{"formula": "(010) ordered Zr0.5Ti0.5C surface", "sg": "Pmmn, No. 59", "case": "9.6 Å film", "xc": "DFT (PBEsol)", "calculated band gap [eV]": 0.00}